Compound & Symmetry & System & Theory & Remark & E$_{em}$^vert (h⁺ capture, initial q = -1) [eV] \\
\hline
monoclinic HfO$_{2}$ & P2$_{1}$/c & N$_\text{O}$-Ta$_\text{Hf}$ complex, O site surrounded by 4 Hf atoms averaging 2.20 Å away, m$_{tot}$(q = 0) = 0 μB, m$_{tot}$(q = -1) = 1 μB & r2SCAN & the host also self-traps holes; such energies were too low in their lab check & 3.56 \\